BaF4Sr (space group R-3m) was studied in DFT (r2SCAN), where its crystal density equals 4.636 g/cm^3, its mean nearest-neighbour (NN) spacing equals 2.541 Å, its unit cell dimension a equals 4.242 Å, its unit-cell parameter c equals 20.76 Å and its average distance from the Ba site to its 8 nearest neighbors equals 2.646 Å.
K3NaSe4Zn2 (space group Cm) was studied in DFT (r2SCAN), where its crystal density equals 3.470 g/cm^3, its mean nearest-neighbour (NN) spacing equals 2.774 Å, its unit cell dimension a equals 14.55 Å, its lattice constant b equals 6.387 Å, its unit-cell parameter c equals 6.844 Å and its ∠(a, c) of the conventional cell equals 118.0 deg.
AgAsCl6Fr2 (space group Fm-3m) ((001)-plane biaxial strain: -1.2%) was studied in DFT (r2SCAN), where its crystal density equals 4.877 g/cm^3, its mean nearest-neighbour (NN) spacing equals 2.763 Å, its min. Ag–1NN distance equals 2.678 Å, its longest center-to-vertex distance in the Ag coordination polyhedron equals 2.795 Å and its ε⊥ (normal to the (001) plane) equals 1.249 %.
Within r²SCAN+D3(BJ), HfSeTe (space group C2/m) is found to have a crystal density of 7.535 g/cm^3, a mean nearest-neighbour (NN) spacing of 2.736 Å, a unit cell dimension a of 14.51 Å, a lattice constant b of 3.870 Å, a unit-cell parameter c of 6.682 Å and a ∠(a, c) of the conventional cell of 115.2 deg.
Ag2HgS2Se2Si (space group Fmm2) was studied in DFT (r2SCAN), where its crystal density equals 5.734 g/cm^3, its mean nearest-neighbour (NN) spacing equals 2.335 Å, its unit cell dimension a equals 8.011 Å, its lattice constant b equals 8.199 Å, its unit-cell parameter c equals 11.76 Å and its average distance from the Si site to its 4 nearest neighbors equals 2.215 Å.
N4Sc5Y (space group C2/m) was studied in DFT (r2SCAN), where its crystal density equals 4.120 g/cm^3, its mean nearest-neighbour (NN) spacing equals 2.212 Å, its unit cell dimension a equals 17.09 Å, its lattice constant b equals 3.264 Å, its unit-cell parameter c equals 5.661 Å and its ∠(a, c) of the conventional cell equals 109.3 deg.
SrGa2Si2 (space group P-3m1) was studied in DFT (r2SCAN), where its crystal density equals 4.198 g/cm^3, its mean nearest-neighbour (NN) spacing equals 2.624 Å, its unit cell dimension a equals 4.173 Å, its unit-cell parameter c equals 7.429 Å and its average distance from the Sr site to its 12 nearest neighbors equals 3.398 Å.
Within DFT (r2SCAN), Hf3AlN2 (space group Immm) is found to have a crystal density of 11.02 g/cm^3, a mean nearest-neighbour (NN) spacing of 2.253 Å, a unit cell dimension a of 3.181 Å, a lattice constant b of 5.273 Å, a unit-cell parameter c of 10.61 Å and an average distance from the Al site to its 6 nearest neighbors of 2.690 Å.
MoPt3Zn2 (space group P4/mmm) was studied in DFT (r2SCAN), where its crystal density equals 15.48 g/cm^3, its mean nearest-neighbour (NN) spacing equals 2.702 Å, its unit cell dimension a equals 2.782 Å, its unit-cell parameter c equals 11.25 Å and its average distance from the Mo site to its 12 nearest neighbors equals 2.770 Å.
BiO4S4Sb3 (space group Amm2) was studied in DFT (r2SCAN), where its crystal density equals 5.937 g/cm^3, its mean nearest-neighbour (NN) spacing equals 2.185 Å, its unit cell dimension a equals 5.442 Å, its lattice constant b equals 5.444 Å, its unit-cell parameter c equals 14.47 Å and its avg. distance from Bi to its 4 NNs equals 2.417 Å.
BrCaClO2Sr2 (space group I4mm) was studied in DFT (r2SCAN), where its crystal density equals 4.052 g/cm^3, its mean nearest-neighbour (NN) spacing equals 2.534 Å, its unit cell dimension a equals 4.401 Å, its unit-cell parameter c equals 15.35 Å and its average distance from the Ca site to its 4 nearest neighbors equals 2.201 Å.
SSe7Sn2W2 (space group P3m1) was studied in r²SCAN+rVV10, where its crystal density equals 7.266 g/cm^3, its mean nearest-neighbour (NN) spacing equals 2.612 Å, its unit cell dimension a equals 3.498 Å, its unit-cell parameter c equals 25.66 Å and its average distance from the Sn site to its 6 nearest neighbors equals 2.656 Å.
Cs2H5Na3 (space group C2/m) was studied in DFT (r2SCAN), where its crystal density equals 2.740 g/cm^3, its mean nearest-neighbour (NN) spacing equals 2.481 Å, its unit cell dimension a equals 13.33 Å, its lattice constant b equals 3.958 Å, its unit-cell parameter c equals 9.390 Å and its ∠(a, c) of the conventional cell equals 123.8 deg.
Within DFT (r2SCAN), AlGe3Ni4 (space group Im-3m) is found to have a crystal density of 8.127 g/cm^3, a mean nearest-neighbour (NN) spacing of 2.515 Å, a unit cell dimension a of 5.809 Å, an avg. distance from Al to its 8 NNs of 2.515 Å and an avg. distance from Ge to its 8 NNs of 2.515 Å.
AgGa4InS2Se4Te2 (space group P2) was studied in hybrid DFT (HSE06), where its crystal density equals 5.029 g/cm^3, its mean nearest-neighbour (NN) spacing equals 2.449 Å, its unit cell dimension a equals 5.641 Å, its lattice constant b equals 5.444 Å, its unit-cell parameter c equals 12.22 Å and its ∠(a, c) of the conventional cell equals 91.03 deg.
Within DFT (r2SCAN), As2Ga5P3 (space group I-4m2) is found to have a crystal density of 4.630 g/cm^3, a mean nearest-neighbour (NN) spacing of 2.386 Å, a unit cell dimension a of 3.917 Å, a unit-cell parameter c of 27.66 Å and an average distance from the Ga site to its 4 nearest neighbors of 2.398 Å.